DFT results

Pt2ZrTiS8, sheet by PBEsol → calculated minimum vertical band gap 0.639 eV
Ir2CoAl3 [#12], +2.4% uniaxial strain along [010], other dimensions held by PBEsol → calculated bandgap energy 0.0 eV
B2NP [#160], +0.8% uniaxial strain along [0001] by rev-vdW-DF2 → strain energy E_s 1.009 meV atom⁻¹, uniaxial normal stress (compression negative) 4.525 GPa
ordered Cd0.5Zn0.5F2 [#65], -1% uniaxial strain along [100] by AM05 → strain energy E_s 0.385 meV atom⁻¹, uniaxial normal stress (compression negative) -0.940 GPa